Simulation summary

orthorhombic AsGa<sub>3</sub>InNP<sub>2</sub> (Pmm2) was studied in DFT-PBEsol, where its highest zone-centre vibration of the computed cell equals 547.6 cm⁻¹ and its energy of mixing from In4NP2As and Ga4NP2As in the Pmm2 structure equals -24.25 meV/atom.
Within DFT-PBEsol, tetragonal CsLiO<sub>2</sub>Zn (I-4m2) is found to have a highest zone-centre vibration of the computed cell of 539.2 cm⁻¹.
orthorhombic Ba<sub>5</sub>Sb<sub>4</sub> (Cmce) was studied in DFT-r2SCAN, where its highest zone-centre vibration of the computed cell equals 156.8 cm⁻¹.
orthorhombic Au<sub>3</sub>Pd (Imm2) was studied in EAM (force field), where its highest zone-centre vibration of the computed cell equals 147.8 cm⁻¹ and its energy of mixing from Pd and Au in the P63/mmc structure equals -23.99 meV/atom.
Within DFT-PBEsol, orthorhombic Ag<sub>2</sub>FeS<sub>4</sub>Si (Fmm2) is found to have a highest zone-centre vibration of the computed cell of 472.3 cm⁻¹ and a largest spin moment on one atom of 3.034 μB.
Within PET-MAD-S 1.6 (machine-learned potential), orthorhombic Cl<sub>3</sub>F<sub>3</sub>Fr<sub>2</sub>GaNa (Fmm2) is found to have a highest zone-centre vibration of the computed cell of 504.2 cm⁻¹.
orthorhombic CdMgSe<sub>3</sub>Zn (Imm2) was studied in DFT-r2SCAN, where its highest zone-centre vibration of the computed cell equals 310.0 cm⁻¹.
Within DFT-r2SCAN, CsKPdI4 (Pmmm) is found to have a highest zone-centre vibration of the computed cell of 200.2 cm⁻¹.
Within DFT-r2SCAN, BaAgBiS3 (P21/m) is found to have a highest zone-centre vibration of the computed cell of 261.0 cm⁻¹.
Within PET-OMAD-S (machine-learned potential), orthorhombic MoO<sub>6</sub>W (Pma2) is found to have a highest zone-centre vibration of the computed cell of 1008 cm⁻¹.
Within r2SCAN+D3(BJ), HfZrTiSe5S (Cm) is found to have a highest zone-centre vibration of the computed cell of 314.8 cm⁻¹.
monoclinic Sb<sub>2</sub>O<sub>3</sub> (antimony sesquioxide) (P2<sub>1</sub>/c) was studied in DFT-PBEsol, where its highest zone-centre vibration of the computed cell equals 616.5 cm⁻¹.
Within DFT-PBEsol, orthorhombic BaMgN<sub>12</sub> (F222) is found to have a highest zone-centre vibration of the computed cell of 2158 cm⁻¹.
Within DFT-PBEsol, orthorhombic Al<sub>4</sub>S<sub>4</sub>SeTe (Imm2) is found to have a highest zone-centre vibration of the computed cell of 487.9 cm⁻¹ and an energy of mixing from Al2S2Se and Al2S2Te in the I41md structure of 1.501 meV/atom.
Within DFT-HSE06, Rb2InBiBr5Cl (P1) is found to have a highest zone-centre vibration of the computed cell of 185.0 cm⁻¹ and an energy of mixing from Rb2InBiCl6 and Rb2InBiBr6 in the R3 structure of 0.337 meV/atom.
InGa3NAs3 (Cm) was studied in DFT-r2SCAN, where its highest zone-centre vibration of the computed cell equals 516.6 cm⁻¹ and its energy of mixing from Ga4NAs3 and In4NAs3 in the Cm structure equals 56.39 meV/atom.
Within optB88-vdW, monoclinic Ge<sub>2</sub>Pt<sub>2</sub>STe (P2<sub>1</sub>) is found to have a highest zone-centre vibration of the computed cell of 275.1 cm⁻¹ and an energy of mixing from PtGeTe and PtGeS in the P213 structure of 68.20 meV/atom.
monoclinic Lu<sub>2</sub>NbSe<sub>8</sub>Ta (P2) was studied in DFT-HSE06, where its highest zone-centre vibration of the computed cell equals 285.7 cm⁻¹.
Within PET-MAD-S 1.6+D3(BJ) (machine-learned potential), BiSbS2F2 (Pmn21) is found to have a highest zone-centre vibration of the computed cell of 343.5 cm⁻¹.
tetragonal CoGe<sub>2</sub>LaMn (I-4m2) was studied in PET-OMat-S (machine-learned potential), where its highest zone-centre vibration of the computed cell equals 269.7 cm⁻¹ and its energy of mixing from LaMn2Ge2 and LaCo2Ge2 in the I4/mmm structure equals 4.053 meV/atom.
Within SevenNet-0 (machine-learned potential), SrMgAlNbO6 (F-43m) is found to have a highest zone-centre vibration of the computed cell of 887.0 cm⁻¹.
PdZnAs (F-43m) was studied in MACE-MPA-0 (machine-learned potential), where its highest zone-centre vibration of the computed cell equals 167.2 cm⁻¹.
orthorhombic BiCa<sub>2</sub>Cu (Immm) was studied in DFT-PBEsol, where its highest zone-centre vibration of the computed cell equals 192.1 cm⁻¹.
monoclinic AlBiO<sub>3</sub> (Cm) was studied in DFT-PBEsol, where its highest zone-centre vibration of the computed cell equals 748.1 cm⁻¹.
Within DFT-HSE06, RbK2YI6 (R-3) is found to have a highest zone-centre vibration of the computed cell of 156.2 cm⁻¹ and an energy of mixing from Rb3YI6 and K3YI6 in the R-3 structure of 2.100 meV/atom.
Within DFT-PBEsol, tetragonal I<sub>4</sub>MnRb<sub>2</sub> (I4/mmm) (biaxially strained by -1.5% in the (001) plane) is found to have a highest zone-centre vibration of the computed cell of 161.4 cm⁻¹, a largest spin moment on one atom of 4.318 μB, an energy relative to the unstrained cell of 1.700 meV/atom and a mean in-plane stress, positive in tension of -0.461 GPa.
monoclinic Br<sub>2</sub>Cd<sub>3</sub>ClSb (Pm) was studied in DFT-HSE06, where its highest zone-centre vibration of the computed cell equals 234.4 cm⁻¹ and its energy of mixing from Cd3SbBr3 and Cd3SbCl3 in the Pm structure equals -2.008 meV/atom.
Within PET-OMat-S+D3(BJ) (machine-learned potential), triclinic STeZn<sub>2</sub> (P1) is found to have a highest zone-centre vibration of the computed cell of 325.1 cm⁻¹ and an energy of mixing from ZnTe and ZnS in the R-3m structure of 17.44 meV/atom.
tetragonal FeV<sub>2</sub>W (P4/mmm) was studied in PET-OMat-S (machine-learned potential), where its highest zone-centre vibration of the computed cell equals 324.3 cm⁻¹ and its energy of mixing from VW and VFe in the Pm-3m structure equals 24.20 meV/atom.
tetragonal F<sub>6</sub>NbV (I4/mmm) (uniaxial [110] strain of +1%, laterally clamped) was studied in DFT-r2SCAN, where its highest zone-centre vibration of the computed cell equals 594.4 cm⁻¹, its largest spin moment on one atom equals 2.258 μB, its energy relative to the unstrained cell equals 1.205 meV/atom and its uniaxial stress, positive in tension equals 2.330 GPa.
rhombohedral InPt (R-3m) was studied in DFT-PBEsol (remark: doubtful: the cells may differ in a second way, such as a distortion that only some of them made, so their differences needn't come from the stated change), where its highest zone-centre vibration of the computed cell equals 149.5 cm⁻¹.
tetragonal Hg<sub>2</sub>V (I4/mmm) was studied in MACE-MPA-0 (machine-learned potential), where its highest zone-centre vibration of the computed cell equals 168.3 cm⁻¹.